crystal & symmetry & method & result \\
\hline
Ag8Au4Ge & Pm & r²SCAN & field gradient Vzz (Ge) -5.57 ×10²¹ V/m²; field gradient's asymmetry (Ge) 0.36; quadrupole coupling size (Ge) 26.4 MHz; highest NQR line (Ge) 4.35 MHz \\
Co(NH3)3(CN)3 & R-3 & r2SCAN+rVV10 & field gradient Vzz (C) -5.54 ×10²¹ V/m²; field gradient's asymmetry (C) 0.05 \\
SrRh2Ge2 & I4/mmm & r²SCAN & field gradient Vzz (Sr) -5.18 ×10²¹ V/m²; field gradient's asymmetry (Sr) 0.00; quadrupole coupling size (Sr) 38.2 MHz; highest NQR line (Sr) 6.36 MHz; field gradient Vzz (Rh) -0.80 ×10²¹ V/m²; field gradient's asymmetry (Rh) 0.00 \\
monoclinic VNi$_{2}$Pt$_{2}$ & No. 15 & r²SCAN & field gradient Vzz (V) -1.66 ×10²¹ V/m²; field gradient's asymmetry (V) 0.45; quadrupole coupling size (V) 2.09 MHz; highest NQR line (V) 0.438 MHz; field gradient Vzz (Ni) -2.83 ×10²¹ V/m²; field gradient's asymmetry (Ni) 0.31 \\
rhombohedral KNF$_{6}$ & No. 166 & r²SCAN & field gradient Vzz (K) 0.97 ×10²¹ V/m²; field gradient's asymmetry (K) 0.00; quadrupole coupling size (K) 1.42 MHz; highest NQR line (K) 0.709 MHz; field gradient Vzz (N) -0.035 ×10²¹ V/m²; field gradient's asymmetry (N) 0.00 \\
CsSb(PO4)2 & P-3 & r²SCAN & field gradient Vzz (Cs) 6.69 ×10²¹ V/m²; field gradient's asymmetry (Cs) 0.00; quadrupole coupling size (Cs) 0.555 MHz; highest NQR line (Cs) 0.119 MHz; field gradient Vzz (Sb) -0.28 ×10²¹ V/m²; field gradient's asymmetry (Sb) 0.00 \\
monoclinic GaAlF$_{4}$ & No. 12 & r2SCAN+rVV10 & field gradient Vzz (Ga) -6.56 ×10²¹ V/m²; field gradient's asymmetry (Ga) 0.87; quadrupole coupling size (Ga) 27.1 MHz; highest NQR line (Ga) 15.2 MHz; field gradient Vzz (Al) -1.64 ×10²¹ V/m²; field gradient's asymmetry (Al) 0.30 \\
orthorhombic Cs$_{2}$SnTe$_{4}$ & No. 62 & r2SCAN+rVV10 & field gradient Vzz (Cs) -3.84 ×10²¹ V/m²; field gradient's asymmetry (Cs) 0.98; quadrupole coupling size (Cs) 0.319 MHz; highest NQR line (Cs) 0.061 MHz; field gradient Vzz (Sn) -10.9 ×10²¹ V/m²; field gradient's asymmetry (Sn) 0.73 \\